HSE06 with spin-orbit coupling where it matters, averaged at 300 K, over all directions run on barium strontium tin oxide Ba4SrSn5O15 (P4/mmm) finished: average hole effective mass (HSE06) = 2.48 mₑ
HSE06 with spin-orbit coupling where it matters, averaged at 300 K, over all directions run on K2AuAsS4 (P2_1/m) finished: average hole effective mass (HSE06) = 1.08 mₑ